First-principles data

With ωB97M(2) with measured sublimation enthalpies, we obtain for the reaction Mo(C6H6)(CO)3(g) → Mo(s) + C6H6(g) + 3 CO(g) (remark: the same calculation in ωB97M-V missed its lab check) a ΔH_rxn(298 K) of 1.13 eV.
With ωB97M-V with measured sublimation enthalpies, we obtain for the reaction Ru(PhEt)(chd)(g) + 14 O2(g) → Ru(s) + 14 CO2(g) + 9 H2(g) (PhEt: ethylbenzene, chd: 1,3-cyclohexadiene) (remark: this method missed its lab check) a ΔH_rxn(298 K) of -57.96 eV.
With ωB97M-V with measured sublimation enthalpies, we obtain for the reaction 1/2 [RhCl(CO)2]2(g) → Rh(s) + 1/2 Cl2(g) + 2 CO(g) (remark: this method missed its lab check) a ΔH_rxn(298 K) of 1.49 eV.